Q: What does DFT (r2SCAN) give for ordered Sr0.5Ca0.5H2 in #62?
A: The effective hole mass parallel to b is 1.3 m_0, the hole effective mass along c is 1.7 m_0 and the m_h* along a is 3.3 m_0.

Q: What does DFT (r2SCAN) give for Rh3Se2 in #15?
A: The interband part of Im ε(ω) at a photon energy of 3 eV is 18 and the interband part of Im ε(ω) at a photon energy of 5 eV is 4.8.

Task: estimate the DFT (r2SCAN) result for CrZn8 in #139.
Answer: formation energy 0.01 eV/atom

Task: estimate the r2SCAN shifted to the HSE06 gap result for LiIn5O8 in #216.
Answer: refractive index in the long-wavelength limit 1.95, high-frequency dielectric constant 3.80, real refractive index (589 nm) 2.01, photon energy at which the direct absorption coefficient reaches 1 μm⁻¹ 2.71 eV, calculated absorption onset relative to the band gap 0.24 eV and photon energy at which the direct absorption coefficient reaches 10 μm⁻¹ 3.93 eV

Q: What does DFT (r2SCAN) give for Nb2V3Mo in #166?
A: The ε_1 at 633 nm is 3.1 and the imaginary part of the relative permittivity at 633 nm is 38.

Task: estimate the r2SCAN shifted to the HSE06 gap result for Pd2HfF8 in C2/m.
Answer: photon energy at which the direct absorption coefficient reaches 1 μm⁻¹ 4.00 eV, calculated absorption onset relative to the band gap 0.03 eV, photon energy at which the direct absorption coefficient reaches 10 μm⁻¹ 4.02 eV, linear absorption coefficient (direct transitions, 589 nm) 0.00 per μm and ideal solar cell efficiency η (thickness L = 0.5 μm, direct absorption) 0.0 %

Task: estimate the DFT (r2SCAN) result for SrNiAuGa2 in #129.
Answer: Ni 3d electron count per atom (filled states) 8.9, centre of gravity of the occupied Ni 3d states with respect to the Fermi energy -1.73 eV, Au 5d electron count per atom (filled states) 9.6, centre of gravity of the occupied Au 5d states with respect to the Fermi energy -5.11 eV, Ga 4s electron count per atom (filled states) 1.4 and centre of gravity of the occupied Ga 4s states with respect to the Fermi energy -6.39 eV

Task: estimate the DFT (r2SCAN) result for ZrTa14Nb in #65.
Answer: L* value 70, a* value 16, yellowness (b*) -1 and CIELAB chroma 16

Q: What does DFT (r2SCAN) give for PbGe4Se5 in #12?
A: The average volume per atom is 23.8 Å³ per atom.

Q: What does r2SCAN+U give for Mn3Sb(PO4)4 in Cm?
A: The P 3p electron count per atom (filled states) is 1.0, the occupied P 3p band centre relative to the VBM is -6.84 eV, the O 2p electron count per atom (filled states) is 5.0 and the occupied O 2p band centre relative to the VBM is -4.71 eV.

Q: What does DFT (r2SCAN) give for Mg3Ni2 in #148?
A: The modulus of rigidity is 29.0 GPa, the modulus of elasticity is 76.1 GPa, the lateral contraction ratio ν is 0.31, the ρ_calc is 3.93 g/cm^3, the inverse volume compressibility is 67.7 GPa and the A^U is 0.53.

Q: What does r2SCAN shifted to the HSE06 gap give for CaV2O6 in P-31m?
A: The photon energy at which the direct absorption coefficient reaches 1 μm⁻¹ is 3.22 eV, the calculated absorption onset relative to the band gap is 0.13 eV, the photon energy at which the direct absorption coefficient reaches 10 μm⁻¹ is 3.31 eV, the linear absorption coefficient (direct transitions, 589 nm) is 0.00 per μm and the ideal solar cell efficiency η (thickness L = 0.5 μm, direct absorption) is 2.6 %.

Task: estimate the DFT (r2SCAN) result for CaMg3Ge2 in #12.
Answer: density of electronic states at ε_F 0.26 per eV per atom

Task: estimate the r2SCAN+U result for In3UBr6 in #14.
Answer: average volume per atom 37.1 Å³ per atom

Task: estimate the r2SCAN+U+rVV10 result for Ti3Br7Cl in #8.
Answer: in-plane effective mass of holes 1.3 m_0, hole density-of-states effective mass 1.6 m_0, N_v at room temperature 5.2e+19 cm^-3, energy separation to the next valence band of the same spin 0.12 eV and absolute VBM↑–VBM↓ separation 1.79 eV

Q: What does DFT (r2SCAN) give for marcasite-type RuTe2 in Pnnm?
A: The electron DOS effective mass is 1.7 m_0, the effective density of states at the conduction band edge at room temperature is 5.7e+19 cm^-3, the energy distance from the lowest conduction band to the next is 0.00 eV, the effective mass of holes is 0.45 m_0, the hole density-of-states effective mass is 0.72 m_0 and the N_v at room temperature is 1.5e+19 cm^-3.

Task: estimate the DFT (r2SCAN) result for AuGeAs in #5.
Answer: average electron effective mass 0.15 m_0

Task: estimate the r2SCAN+rVV10 result for C4H18CaCl2O8 in #15.
Answer: elastic stiffness constant C11 34.3 GPa, elastic stiffness constant C12 18.5 GPa, elastic stiffness constant C13 14.7 GPa, elastic stiffness constant C22 34.6 GPa, elastic stiffness constant C23 16.4 GPa and elastic stiffness constant C33 49.2 GPa

Task: estimate the r2SCAN+rVV10 result for C10H7N5O2 in #9.
Answer: average electron effective mass 7.20 m_0

Q: What does DFT (r2SCAN) give for La6Si2ON in #225?
A: The plasma energy is 4.48 eV, the root-mean-square Fermi velocity is 5.24 ×10⁵ m/s and the ρ_0 × λ is 13.2 ×10⁻¹⁶ Ω m².

Task: estimate the DFT (r2SCAN) result for NaPuO2(CO3) in #194.
Answer: distance to the convex hull 13 meV atom⁻¹, energy of cohesion 5.63 eV/atom, ρ_calc 5.85 g/cm^3 and spin-orbit-corrected formation energy per atom -2.374 eV/atom

Task: estimate the DFT (r2SCAN) result for CaNiAl4 in Cmcm.
Answer: mean Bader atomic volume of calcium 13.2 Å3, mean Bader atomic volume of nickel 28.6 Å3 and mean Bader atomic volume of aluminum 15.7 Å3

Q: What does DFT (r2SCAN) give for Hf3NiZn2Al3 in #189?
A: The modulus of rigidity is 93.6 GPa, the modulus of elasticity is 229 GPa, the lateral contraction ratio ν is 0.22, the ρ_calc is 9.14 g/cm^3, the inverse volume compressibility is 138 GPa and the A^U is 0.51.

Q: What does DFT (r2SCAN) give for Ta2AuC in P63/mmc?
A: The d_NN(Ta–C) is 2.17 Å and the d_NN(Ta–Au) is 2.89 Å.

Q: What does r2SCAN+rVV10 give for SiP2S6 in #146?
A: The zz component of the Si electric-field-gradient tensor in its principal axis system is -0.25 ×10²¹ V/m² and the EFG asymmetry parameter η at the Si site is 0.00.

Q: What does r2SCAN shifted to the HSE06 gap give for CsTlSc2S4 in #187?
A: The calculated absorption onset relative to the band gap is 1.07 eV, the photon energy at which the direct absorption coefficient reaches 10 μm⁻¹ is 3.51 eV, the linear absorption coefficient (direct transitions, 589 nm) is 0.00 per μm and the ideal solar cell efficiency η (thickness L = 0.5 μm, direct absorption) is 2.0 %.

Q: What does r2SCAN+rVV10 give for TlTe2S4 in #5?
A: The formation energy is -0.05 eV/atom.

Q: What does DFT (r2SCAN) give for La5Mg in #189?
A: The La 5d electron count per atom (filled states) is 2.4, the centre of gravity of the occupied La 5d states with respect to the Fermi energy is -0.93 eV, the La 4f electron count per atom (filled states) is 0.1 and the centre of gravity of the occupied La 4f states with respect to the Fermi energy is -0.57 eV.

Task: estimate the r2SCAN+U result for Ba2Co2ClF7 in #11.
Answer: d_NN(Co–F) 2.00 Å, d_NN(Co–Cl) 2.52 Å and d_NN(Ba–F) 2.64 Å

Q: What does DFT (r2SCAN) give for LaRh3Si7 in R-3c?
A: The average Bader charge of La is 1.55 e, the average Bader charge of Rh is -1.07 e and the average Bader charge of Si is 0.23 e.

Q: What does r2SCAN+rVV10 give for Zn2AlTe4 in #111?
A: The DOS at the Fermi level (SOC included) is 0.64 per eV per atom.

Task: estimate the r2SCAN+U result for Cd2Co3O8 in #2.
Answer: distance to the convex hull 36 meV atom⁻¹ and ρ_calc 6.25 g/cm^3